We ran r2SCAN+rVV10//rev-vdW-DF2 on the reaction SiH3CH3* → SiH2CH3* + H* on Si-terminated Mo3Si(110) (remark: the same calculation in rev-vdW-DF2 missed its lab check) and found that its forward activation barrier from the adsorbed reactant is 0.26 eV and its TS energy vs. gas-phase reactant is -1.28 eV.
When an H atom (neighbours Ga at 1.62 Å (which has 3 O), In at 2.08 Å (5 O); nearest O at 2.61 and 2.65 Å) at an O vacancy holding one H (charge -1; as H on metal; the missing O was bonded to 2 In, 1 Ga and 1 Zn; nearest metals In at 1.5 Å, In at 1.8 Å, In at 2.6 Å, In at 2.8 Å and Ga at 3.4 Å) in amorphous In-Ga-Zn oxide (In:Ga:Zn = 2:3:1) is calculated with LAK on r2SCAN geometries (remark: such values missed their lab check, which had only other elements; a learned potential made the glass; metals trap two of the electrons, and in HSE06 such forms are almost never as stable as charge +1), the C_Q(²H) is 0.081 MHz and the EFG asymmetry parameter η is 0.10.
When the reaction of Si(OH)3-OH with NH3 in water that breaks the Si-O bond (3 further explicit waters, etchant at 1 mol/L, associative path) is calculated with LC-ωPBE-D3(BJ)/SMD//B3LYP-D4 (remark: this method missed its lab check), the activation free energy at 25 °C (largest rise from the reactants or any earlier minimum) is 108.0 kJ/mol and the log10 of the pseudo-first-order Eyring rate constant per bond in s⁻¹ at 25 °C and 1 mol/L etchant is -6.1.
When the gas-phase dissociation ZrCl3(NH2) → ZrCl3 + NH2 is calculated with r2SCAN-D4//ωB97X-D3(BJ) (remark: not checked against measurements), the ΔE_diss(0 K) is 4.12 eV.
We ran LDA on PBEsol geometries on Si lattice sites left vacant at random in cobalt disilicide (No. 225) (2.9 per 100 lattice sites, or 4% of the Si sites) and found that its density of states at the Fermi level is 0.36 states/(eV atom).
When the reaction CH2* → CH* + H* on Mo(111) is calculated with RPBE//rev-vdW-DF2, the forward activation barrier from the adsorbed reactant is 0.43 eV.
We ran DFT (LDA) on charge-compensated Gd/Ce co-doped polar orthorhombic HfO2 (Pca2_1) with Gd on 6.25% and Ce on 3.12% of cation sites and vacancies on 1.56% of O sites (stress-free, one quasi-random Hf29Gd2CeO63 cell, uniform polarization reversal with oxygen crossing the cation planes, through Pbcm) (remark: the same calculation in r2SCAN+rVV10 missed its lab check; real films switch at far lower fields) and found that its forward-switching intrinsic E_c, from the steepest gradient of the energy–polarization path is 17.1 MV/cm and its E_c (intrinsic, max. path slope, backward) is 20.3 MV/cm.
When a Si vacancy paired with an O interstitial in 4H-silicon carbide (No. 186) (4H polytype, charge +1, spin 1/2, on the hexagonal site of Si, about Cs symmetry, nucleus: Si with 4 C at 1.84 to 1.89 Å, 1.84 Å from the atom with the most spin, mean of 3 alike) is calculated with DD-PBE0 on HSE06 geometries (remark: a lower, rearranged state exists), the spin-up minus spin-down electron count in the atom's Voronoi cell is 0.012 electrons.
We ran PBEsol ΔSCF on r2SCAN+rVV10 geometries on a C atom (bonded to 2 O and C, and to Ru of the surface) of intact adsorbed EtCOOH on clean RuAl(110) (coverage 1.00 per nm²) (remark: not checked against measurements) and found that its ΔBE (C 1s, adsorbate-free surface WF added) vs. C bonded to 2 O and C in EtCOOH gas is -3.30 eV.
When the Ru/o-Hf0.5Zr0.5O2/Ru stack in short circuit ((111)-oriented Pca2_1 film, (0001)-oriented metal) (6 cation planes thick, ordered alloy, hcp Ru strained to fit the film, abrupt single-domain model, polarization counted from cubic fluorite, polarized from bottom to top, with one added H atom just under cation plane 3 from the bottom (by its place in the cubic fluorite), one per 45 Å², neutral cell) is calculated with PBEsol with a finer k-mesh on r2SCAN+rVV10 geometries (remark: not checked against measurements), the formation energy of the added H (relative to H2 at 0 K, uncorrected) is 0.77 eV.
When Be-doped antipolar orthorhombic Pbca Hf0.5Zr0.5O2 with 6.25% Be on the cation sites and 3.12% charge-compensating O vacancies on the O sites (stress-free, one quasi-random Hf15Zr15Be2O62 cell) is calculated with r2SCAN+rVV10, the effective CN of O is 3.1 and the average bond length l_av of O is 2.077 Å.
We ran PBE0-D3(BJ)//ωB97X-D3(BJ) on electron-induced dipolar dissociation (DD) of an isolated BaBr molecule into Ba⁺ and Br⁻ (remark: not checked against measurements) and found that its minimum energy thermochemically required for the reaction at 0 K is 6.04 eV.
When the reaction InH2* + F* → In vacancy + InH2F(g) at a top In atom (originally bonded to 6 F) on (01-12) InF3 surface (1.17 nm² cell) is calculated with ωB97M-V//r2SCAN+rVV10 (remark: not checked against measurements; a state may be metastable), the desorption energy of the volatile etch product is 3.16 eV.
When gaseous TiOI⁻ (triplet, anion of: iodooxotitanium) is calculated with ωB97X-D3(BJ), the Hirshfeld charge on Ti is -0.03 e, the Hirshfeld charge on O is -0.54 e, the Hirshfeld charge on I is -0.43 e, the integrated spin density on the Ti atom (Hirshfeld partitioning) is 1.98, the integrated spin density on the O atom (Hirshfeld partitioning) is -0.04 and the integrated spin density on the I atom (Hirshfeld partitioning) is 0.06.
When Mo-site-doped 2H-MoS2 (P63/mmc) with an atomic ratio Ta/(Mo + Ta) of 2% (3.7×10²⁰ cm⁻³) (bulk layered crystal, periodic array of neutral dopants, at the undoped r2SCAN+rVV10 lattice, no spin-orbit coupling) is calculated with TASK on r2SCAN+rVV10 geometries (remark: not checked against measurements), the Fermi-surface band velocity as a fraction of the undoped band's, corrected for folding by the dopant superlattice is 0.98, the unfolded-band spectral weight at k_F is 86 %, the Ta-projected weight of the band at E_F is 3.1 % and the percentage contribution of the replaced atom to the undoped band at the Fermi level is 1.4 %.
We ran PBEsol ΔSCF on r2SCAN+rVV10 geometries on an N atom (bonded to 2 C and Si) of intact adsorbed SiH(NMe2)3 on bare non-crystalline InGaZnO4 (coverage 0.86 per nm²) (remark: its lab check passed, but had no case like this; one small patch, and a learned potential made the glass; at best metastable, as a reacted form is lower; a bond of the surface opens) and found that its nitrogen 1s ionisation energy referred to the adsorbate-free surface's vacuum level after calibration against a single measured line is 404.22 eV.
When a W atom occupying a Zr lattice site in zirconium trialuminide (No. 139) (D023 structure) is calculated with LAK + defect scattering theory (remark: not checked against measurements), the direction-averaged residual resistivity per atomic percent in the dilute limit is 15.6 μΩ cm per at.%.
We ran ωB97X-D3(BJ) on gaseous Mo(PF3)2⁻ (doublet, anion of: bis(trifluorophosphine)molybdenum) and found that its Hirshfeld charge on Mo is -0.12 e, its Hirshfeld charge on each trifluorophosphine ligand is -0.44 e, its integrated spin density on the Mo atom (Hirshfeld partitioning) is 1.01 and its Hirshfeld spin population on each trifluorophosphine ligand is 0.00.
When wurtzite BeO with Zn on 41.7% of the cation sites (stress-free, one quasi-random Be28Zn20O48 cell) is calculated with DFT-HSE06 (remark: not checked against measurements), the squared thickness-mode coupling factor k_t² is 2.5 %.
When heavily Al-doped 4H-SiC (P6_3mc) with 2.08% substitution on the C sublattice (1.0×10²¹ cm⁻³) (periodic array of neutral dopants, site beside 4 Si (hexagonal), at the undoped r2SCAN lattice, site symmetry 3m, no spin-orbit coupling) is calculated with DFT-r2SCAN (remark: not checked against measurements; another form is close in energy, and other methods may prefer it), the ΔE_CBM (doped minus undoped, host cores aligned) is -0.006 eV, the Bloch spectral weight of the CB edge is 95 %, the CBM weight on Al is 2.0 % and the exchange splitting of the conduction band minimum (minority minus majority spin) is 0.015 eV.
We ran r2SCAN + Boltzmann transport on CaCu2Ge2 (No. 139) (remark: this method missed its lab check) and found that its ρ_ph along the a axis at 295 K is 11.9 μΩ·cm, its c-axis phonon-limited resistivity at 295 K is 7.17 μΩ·cm and its direction-averaged phonon-limited resistivity at 295 K is 9.75 μΩ·cm.
When tetragonal PbTiO3 with Hf replacing Ti at the 180° domain wall on (100) (with a and b clamped to SrTiO3, charge 0, defect at (0.5, 0.5, 0.5) of the non-polar parent's cell, one defect per 65 Å² of wall) is calculated with r2SCAN+rVV10, the shortest hafnium bond at the most stable domain-wall position is 2.02 Å, the AIM charge of Hf (Bader partitioning) at its optimal site at the domain wall is 2.68 e, the minimum bond length at Hf in the domain where the defect is lowest in energy is 1.96 Å and the Q_B(Hf), lower-energy domain is 2.66 e.
We ran ωB97M-V/SMD//B3LYP-D4 on the second intermediate in the aqueous cleavage of the Si-O bond of SiF3-OSi(OH)3 (a cluster model of SiO2) by water (helped by ethylenediamine) (3 further explicit waters, etchant at 1 mol/L, associative path; at this point: adduct) and found that its bond order (Wiberg) of the Si–O linkage to the departing fragment is 0.69, its charge of the central Si in Knizia's intrinsic atomic orbital scheme is 2.00 e and its intrinsic atomic orbital (IAO) charge of the departing oxygen is -1.03 e.
When Ba-doped SrHfO3 perovskite (2 Ba replacing Sr per 8 f.u.) (one quasi-random cell, stress-free, space group P21/m) is calculated with DFT-PBEsol (remark: not checked against measurements), the ω_min of the optical phonons at Γ (40-atom cell, nonanalytic term excluded) is 63 1/cm and the highest Γ-point optical phonon frequency (40-atom cell, without LO-TO splitting) is 814 1/cm.